DFT results

Calculations on SnGeSi₁₀ (No. 6) with GFN1-xTB (tight binding) yield a polycrystalline shear modulus in the Voigt-Reuss-Hill approximation of 41.42 GPa, a modulus of elasticity (Hill average) of 106.4 GPa, an ω_max(Γ) of the simulation cell of 468.5 cm-1, a GeSi₅–SnSi₅ mixing energy (P2/m endmembers as reference) of -20.77 meV/atom, a Voigt-Reuss-Hill Poisson ratio ν_VRH of 0.284 and an empirical-model Hv of 6.254 GPa.